DFT results

compound & functional & remark & electronic reaction energy [eV] & reaction free energy with each gas at 1 bar (200 °C) [eV] & reaction free energy with each gas at 1 bar (300 °C) [eV] & reaction free energy with each gas at 1 bar (400 °C) [eV] \\
\hline
overall ALD reaction Ru(CO)$_5$(g) + 5 O$_3$(g) → Ru(s) + 5 CO$_2$(g) + 5 O$_2$(g) & r2SCAN+rVV10//rev-vdW-DF2 & this method missed its lab check, putting depositions too far uphill & -21.55 & -23.66 & -24.13 & -24.58 \\
reaction 1/2 [RhCl3]2(g) + 1/2 B2H6(g) → Rh(s) + BCl3(g) + 3/2 H2(g) & RPBE//rev-vdW-DF2 & this method missed its lab check, putting depositions too far uphill & -2.76 & -3.69 & -3.84 & -4.00 \\